- Ba₂Ni₂O₅ in C2: r2SCAN V/N 14 Å^3/atom
- Pt₂CoGa in P4/mmm: r2SCAN B0 206 GPa
- Pa₃ZrS₄ in Pm3̄m, wavelength: 633, thickness: 10: r²SCAN, for the best-conducting or the mean polarisation first plasmon energy Ep (best-conducting or mean polarisation) 4.54 eV
- rubidium germyl in P2₁/m: G0W0 with the Bethe-Salpeter equation (from r²SCAN) (remark: estimated for the indirect exciton, with the direct one at 3.95 eV) theoretical G0W0+BSE optical gap 3.86 eV
- Mn2O(PO4) in C2/c: HSE06 maximum local magnetic moment 4.24 μ_B, μ_0M_s 0.00 T, energetic preference for ferromagnetism over the lowest-lying alternative ordering -58 meV per magnetic atom
- La2MgMnNi8 in I-42d: r2SCAN maximum local magnetic moment 4.25 μ_B, μ_0M_s 0.43 T, magnitude of the spin polarisation P at the Fermi energy 70 %, energetic preference for ferromagnetism over the lowest-lying alternative ordering 61 meV per magnetic atom
- Li6NI2Cl in Fm-3m: r2SCAN V/N 19 Å^3/atom
- NaAlSiS4 in I222: HSEsol theoretical bandgap 4.3 eV